Within a mean-field microkinetic model on rev-vdW-DF2 (worse than guessing on published processes), Rh thermal ALD on Rh(111) with Rh(acac)(COD) as the precursor and Zn(C2H5)2 as the co-reactant (doses: 10 Pa for 2 s then 100 Pa for 10 s, with 5 s purges, acac: acetylacetonate, cod: 1,5-cyclooctadiene) (remark: this model missed its lab check; the model has no sink for the precursor's carbon, so any that stays limits growth; no growth of Rh, with solid C favoured; that may be false, as this functional puts deposition too far uphill) is found to have a net number of Rh atoms deposited per unit area per cycle at 100 °C of 0.00 atoms/nm², a net number of Rh atoms deposited per unit area per cycle at 200 °C of 0.00 atoms/nm², a net number of Rh atoms deposited per unit area per cycle at 300 °C of 0.00 atoms/nm² and a net number of Rh atoms deposited per unit area per cycle at 400 °C of 0.00 atoms/nm².
thermal ALD of RhSi on Si-terminated MnP-type RhSi(011) (axes b < a < c) from Rh(Me-amd)(CO)2, then SiH2I2 (doses: 10 Pa for 2 s then 100 Pa for 10 s, with 5 s purges, Me-amd: N,N'-dimethylacetamidinate) was studied in a mean-field microkinetic model on rev-vdW-DF2 (worse than guessing on published processes) (remark: this model missed its lab check; growth from the precursor alone may be false; the precursor already loosens a ligand as it lands; the model has no sink for the precursor's carbon, so any that stays limits growth; by-products leave only because the model's crowding weakens their binding; unlimited, CVD-like growth from an endless supply of gas, with solid C favoured), where its net number of Rh atoms deposited per unit area per cycle at 200 °C equals 3.6 atoms/nm² and its net number of Si atoms deposited per unit area per cycle at 200 °C equals 4.7 atoms/nm².